DFT results

8-formula-unit BaTiO₃ perovskite supercell with 4 Sr substituted for Ba and 4 Zr for Ti, one SQS supercell relaxed to zero stress, P1 symmetry, pseudocubic a ≤ b ≤ c
functional: PBEsol on r²SCAN+rVV10 geometries
remark: not checked against measurements
avg. O Born effective charge (BEC, aa component): -2.95 e
bb component of the Born effective charge tensor averaged over O sites: -2.93 e
mean Born effective charge Z*cc of O: -2.90 e

perovskite SrHfO3 with 1 Bi for Sr and 1 Li for Sr in 8 formula units, lowest arrangement found, stress-free, space group Pm, pseudocubic axes a ≤ b ≤ c
functional: PBEsol on r²SCAN+rVV10 geometries
remark: not checked against measurements
avg. O Born effective charge (BEC, aa component): -2.75 e
bb component of the Born effective charge tensor averaged over O sites: -2.72 e
mean Born effective charge Z*cc of O: -2.74 e